## (100) MgAgCu$_2$ surface in I4/mmm, #139, 7.7 Å slab
DFT (r2SCAN) results
surface energy: 1.16 J/m2

## Ta$_2$Ti in P6$_3$/mmc, #194
RPA@r2SCAN results
energy of formation: 0.17 eV/atom

## CrTiHfN$_3$ in P3m1, #156
DFT-PBEsol results
remark: not the ground state
lowest optical phonon at the zone centre (negative if imaginary): 135.6 cm⁻¹

## (11$\bar{2}$0) CsErS$_2$ surface in R$\bar{3}$m, #166, 4.0 Å slab
DFT (r2SCAN) results
net moment: 0.75 μB/atom